Simulation summary

Compound	Symmetry	Case	Functional	Remark	Result
pre-reaction complex of the gas-phase ligand exchange PtH(CH3)(CO)2 + BH3 → PtH2(CO)2 + BH2CH3	-	singlet	PW6B95-D3(BJ)//ωB97X-D3(BJ)	not checked against measurements	enthalpy at 298 K with respect to the infinitely separated reactants -79.6 kJ mol⁻¹
wurtzite-structure AlN containing 25 at.% strontium and 25 at.% tin relative to total cations	-	stress-free, one quasi-random Al24Sr12Sn12N48 cell, single domain	r2SCAN+rVV10	this method missed its lab check; the gap is narrow, which makes responses unsure	piezoelectric charge coefficient (d33) 9.2 pm/V; piezoelectric charge coefficient (d31) -3.5 pm/V; piezoelectric charge coefficient (d15) -4.2 pm/V; clamped-film piezoelectric coefficient d33,f along c 6.45 pm/V
HCHO adsorbed on Rh(111) with a precoverage of 9.9 CO nm⁻²	-	1.01 nm² cell	RPBE//rev-vdW-DF2	the same calculation in rev-vdW-DF2 missed its lab check on clean surfaces	adsorbate binding energy (negative = attractive) 0.26 eV; E_ads − E_ads(clean surface), positive if weaker 0.60 eV
interstitial C near the SiO2/4H-SiC interfaces on both polar faces (model 3)	-	1.5 Å into the 4H-SiC from interface 1, the Si face, (0001), of 4H-SiC against SiO2, bonded to 2 C + 1 Si at charge +2, bonded to 1 C + 3 Si at charge -2	TASK	one site in one model; its depth differs with its charge; the same calculation in HSE06 missed its lab check	effective U for charge state -1 0.59 eV
net deposition reaction WBr5 (g) + 5⁄2 CH3OH (g) -> W (s) + 5⁄2 HCHO (g) + 5 HBr (g)	-	-	RPBE//rev-vdW-DF2	this method missed its lab check, putting depositions too far uphill	ΔE_elec of reaction 3.46 eV; reaction Gibbs energy at 200 °C with all gaseous species at partial pressures of 1 bar 0.20 eV; reaction Gibbs energy at 300 °C with all gaseous species at partial pressures of 1 bar -0.32 eV; reaction Gibbs energy at 400 °C with all gaseous species at partial pressures of 1 bar -0.85 eV
amorphous SiO2 with 4.1 F per nm²	-	etch step (*O)SiF3 + Cl2(g) → *OCl + SiClF3(g) (Cl2 breaking the last Si-O back bond; once the site has reacted with 2 HF), at a site where one Si atom starts bonded to F at 1.56, F at 1.57, F at 1.57, O at 1.60 Å, 1.45 nm² cell	ωB97M-V//r2SCAN+rVV10	r2SCAN+rVV10 missed its lab check on barriers; a lower path may exist; one patch of a glass that a learned potential made; one site of one small amorphous model; the surface is metastable, as it has a lower form	barrier height measured from the adsorbed state 3.60 eV; E_TS − E_separated reactants 3.36 eV; activation energy of the reverse reaction, measured from the adsorbed products 1.85 eV; E_a,overall (largest rise from any state to a later one, incl. desorption) 3.60 eV
amorphous In-Ga-Zn oxide (In:Ga:Zn = 1:2:1)	-	O atom (bonded to 2 Ga and 1 Zn; 2.45 Å from the defect) at interstitial H (charge -1; as a hydroxyl; nearest metals Ga at 2.3 Å, Ga at 2.3 Å, Zn at 2.8 Å, Zn at 3.0 Å and In at 3.0 Å)	LAK on r2SCAN geometries	such values missed their lab check; a learned potential made the glass; metals trap two of the electrons, and in HSE06 such forms are almost never as stable as charge +1; includes a lasting rearrangement of the glass	¹⁷O quadrupolar coupling constant C_Q 4.21 MHz
product complex of the gas-phase silylation Pt(CH3)2(cod) + Si2Cl6 → Pt(SiCl3)(CH3)(cod) + SiCl3CH3	-	singlet; cod: 1,5-cyclooctadiene	ωB97X-D3(BJ)	-	entropy change from the isolated reactants at 298 K and 1 bar -169.4 J/(mol K); r(C–Si) for the extra bond linking the two reactants 2.94 Å; Mayer bond order of the additional C–Si bond between the two reactants 0.12; Hirshfeld charge of the first reactant fragment 0.17 e
single Ge adatom on bare CoSi2(111), ending in a Si-Co-Si trilayer	-	-	r2SCAN+rVV10	this method missed its lab check on barriers	lowest hopping diffusion barrier 0.627 eV
hydroxylated monoclinic HfO2(-111), with 2.3 terminal OH and 2.3 bridging OH per nm²	-	band of the symmetric Ga-C stretch of CH2 bonded to C and Ga (2 modes per cell) at the reacting site after the step O-H* + GaEt3 → O-GaEt2* + C2H6, 1.3 nm² cell	DFT-PBEsol	not checked against measurements; the product may have lower forms; less sure, as it couples to atoms that were held	absolute IR intensity A per cell (E-field perpendicular to the surface) 2.7 km/mol
zinc-blende GaP	F-43m	interstitial H, net spin 0 μB at charge +1 and 1 μB at charge 0, in a metastable form at charge 0	DFT-r2SCAN	one charge is never the lowest (negative U); such energies were too low in their lab check	vertical PL energy, conduction band electron captured by the defect at q = +1 0.28 eV; vertical optical transition energy for electron ionization at q = 0 0.78 eV; vertical photoluminescence energy for hole capture at charge 0 1.07 eV; vertical photoionization energy for hole emission from charge state +1 1.57 eV
gaseous YC14H19O in the saturated vapor over solid Y2(OtBu)2(C5H5)4	-	molecular crystal, space group P21/c, 2 formula units per primitive cell, hypothetical packing copied from the Er analogue	PBE0-D4//rev-vdW-DF2	the same calculation in rev-vdW-DF2 missed its lab check on differences between like compounds; melting and decomposition are ignored; this method overstates metal-organics' vapor pressures, on average over tenfold; a very soft mode may overstate the entropy and pressure	gas-phase mole fraction at the 1 Torr saturation temperature 0.52
Al(CH3)BrCl* → Al(CH3)Cl* + Br* on D0₂₃-ZrAl3(110), Al-terminated	-	-	rev-vdW-DF2	this method puts whole depositions too far uphill	energy change of the surface reaction, each species adsorbed on its own -0.06 eV
non-crystalline La2Si2O7	-	reaction La-O + HCl → La-Cl + H-O of one molecule with one La-O bond, at one 2.51 Å bond picked as typical, with the attacked La bonded to 7 O, and the leaving O to 1 Si and 2 La at angles of 97° and 136° to the bond, in the product	r2SCAN+rVV10	a learned potential made the glass; other bonds change too; the molecule falls apart with no barrier; the attacked bond doesn't fully break	d(La–O) between the attacked and leaving atoms 2.85 Å; distance between the attacked La and the Cl of the molecule 2.98 Å; r(Cl_mol···H_transferred) 1.85 Å; leaving O–transferred H separation 1.00 Å
beta-Ga2O3	C2/m	F on O's site next to Li on Ga's site, charge +2, spin 3/2, on the Ga site with 4 O at a mean 1.84 Å and the O site with 4 Ga at a mean 2.01 Å, about Cs symmetry, nucleus: Ga with 6 O at 1.93 to 2.06 Å, 2.02 Å from the atom with the most spin, mean of 2 alike	DFT-HSE06	the ground state is unsure; the isotropic part lacks core polarization	⁶⁹Ga isotropic hyperfine coupling -21.0 MHz; ⁶⁹Ga anisotropic hyperfine parameter b (A∥ = a + 2b) -0.22 MHz
oxygen vacancy in amorphous In–Mg–Zn–O (In:Mg:Zn = 3:1:2)	-	-	DD-PBE0	a learned potential made the glass; not checked against measurements; only 5 of 12 sites gave a value; in r2SCAN it would probably ionise first at most sites; a larger cell would probably lower r2SCAN's barrier at most sites	standard deviation across sites of the minimum activation energy for a single vacancy jump, in the 0 charge state 0.24 eV